Calculations on a near-interface V_N–F defect in the SiO2/GaN(1-100) stack (0.5 Å into the GaN from interface 1) with HSE06 (remark: one site in one model) yield an integrated spin density in charge state +1 of 1 μB, a shortest bond length of the F atom, to Si, charge state +1 of 1.693 angstrom, a q_IAO(F), charge state +1 of -0.46 e and a Hirshfeld spin population of the most spin-polarized atom, Ga, charge state +1 of 0.28 μB. Calculations on V_Si near the interface of SiO2 on the 4H polytype of SiC, (1-100) face (3.8 Å into the 4H-SiC from interface 2, at a site bonded to 4 C) with HSE06 (remark: one site in one model) yield an integrated spin density in charge state -2 of 2 μB, a minimum carbon–carbon separation across the vacancy in the -2 charge state of 3.33 angstrom and a Hirshfeld spin population of the most spin-polarized atom, C, charge state -2 of 0.51 μB. Calculations on one Si atom on free-standing graphene with a six-atom hole (one ring) (at the transition state for passing through) with HSE06-D3(BJ) on r²SCAN+rVV10 geometries (remark: the top is no saddle, but the path's highest minimum; the spin state depends on the k-mesh) yield a net spin magnetisation of 0.00 μB, a largest opposing on-site moment, absolute value inside the PAW augmentation sphere of 0.57 μB and a largest absolute atomic moment inside the PAW augmentation sphere of 0.58 μB. With HSE06, we obtain for H interstitial near the Si(001) interface with HfSiO4 (6.8 Å into the amorphous HfSiO4 from interface 1, the upper (001) face of Si against HfSiO4, bonded to 1 O at charge +1, bonded to 1 Hf at charge -1) (remark: one site in one model) an integrated spin density in charge state -1 of 0.00 μB, a shortest bond length of the H atom, to Hf, charge state -1 of 1.875 angstrom and a q_IAO(H), charge state -1 of -0.39 e. Calculations on defect complex V_O + 2 H near the heterointerface of an amorphous La2O3 film on amorphous SiO2 (0.5 Å into the amorphous La2O3 from interface 1) with HSE06 (remark: one site in one model; the passivant doesn't stay bonded at the defect) yield an integrated spin density in charge state +4 of 0.00 μB. With HSE06+D3(BJ), we obtain for an O vacancy with added 2 H near the interface of amorphous Al2O3 on SnO(001) (1.1 Å into the amorphous Al2O3 from interface 1) (remark: one site in one model) an integrated spin density in charge state +2 of 0.00 μB. With HSE06, we obtain for O vacancy with added N near the amorphous La2O3/amorphous HfO2 interface (0.5 Å into the amorphous HfO2 from interface 1) (remark: one site in one model) an integrated spin density in charge state +3 of 0.00 μB, a shortest bond length of the N atom, to O, charge state +3 of 1.394 angstrom and a q_IAO(N), charge state +3 of -0.13 e. Calculations on oxygen vacancy near the HfO2/Ge(001) interface (0.2 Å into the amorphous HfO2 from interface 2, the lower (001) face of Ge against HfO2, at a site bonded to 2 Ge + 1 Hf) with HSE06 (remark: one site in one model) yield an integrated spin density in charge state +2 of 2 μB, a smallest Ge-Hf spacing across the vacancy for defect charge +2 of 3.60 angstrom and a Hirshfeld spin population of the most spin-polarized atom, Ge, charge state +2 of 0.49 μB. With HSE06, we obtain for C on Ga's site with added H near the interface of Si3N4 on the polar faces of GaN (3.7 Å into the GaN from interface 1, the Ga face, (0001), of GaN against Si3N4) (remark: one site in one model) an integrated spin density in charge state 0 of 0.00 μB. Calculations on O vacancy with added N near the amorphous HfO2/amorphous InGa3Zn2O8 interface (0.1 Å into the amorphous HfO2 from interface 2) with HSE06 (remark: one site in one model; the passivant doesn't stay bonded at the defect; its depth differs with its charge) yield an integrated spin density in charge state +5 of 0.00 μB, a shortest bond length of the N atom, to O, charge state +5 of 1.217 angstrom and a q_IAO(N), charge state +5 of 0.29 e. With HSE06, we obtain for interstitial O near the Al2O3/GaN(0001) interface (3.8 Å into the amorphous Al2O3 from interface 1, the Ga face, (0001), of GaN against Al2O3, bonded to 2 Al + 1 Ga at charge 0, bonded to 2 Al + 1 Ga at charge -2) (remark: one site in one model; the defect moves or rebonds away from this site) an integrated spin density in charge state 0 of 0.00 μB, a shortest bond length of the O atom, to Al, charge state 0 of 1.810 angstrom and a q_IAO(O), charge state 0 of -0.82 e. With HSE06, we obtain for Sn_Ga-F complex near the a-HfO2/a-InGaZnO4 interface (1.1 Å into the amorphous InGaZnO4 from interface 1) (remark: one site in one model) an integrated spin density in charge state +1 of 1 μB and a Hirshfeld spin population of the most spin-polarized atom, O, charge state +1 of 0.55 μB. With HSE06, we obtain for an O vacancy with Mg in place of Hf beside it near the interface of amorphous HfO2 on amorphous In2O3 (0.6 Å into the amorphous In2O3 from interface 1) (remark: one site in one model) an integrated spin density in charge state -1 of 1 μB and a Hirshfeld spin population of the most spin-polarized atom, In, charge state -1 of 0.33 μB. With HSE06+D3(BJ), we obtain for a near-interface V_O–N defect in an a-Al2O3/ML WSe2 stack (1.7 Å into the amorphous Al2O3 from interface 1) (remark: one site in one model) an integrated spin density in charge state -1 of 0.00 μB, a shortest bond length of the N atom, to Al, charge state -1 of 1.750 angstrom and a q_IAO(N), charge state -1 of -1.16 e. With HSE06, we obtain for an As vacancy near the interface of pseudomorphic Al0.25Ga0.75As on GaAs(001) (3.5 Å into the GaAs from interface 1, at a site bonded to 4 Ga) (remark: one site in one model) an integrated spin density in charge state +3 of 0.00 μB and a minimum gallium–gallium separation across the vacancy in the +3 charge state of 4.85 angstrom. With HSE06, we obtain for an O vacancy with added 2 H near the interface of orthorhombic Hf0.5Zr0.5O2(100) on amorphous Al2O3 (0.7 Å into the amorphous Al2O3 from interface 1) (remark: one site in one model) an integrated spin density in charge state +2 of 0.00 μB.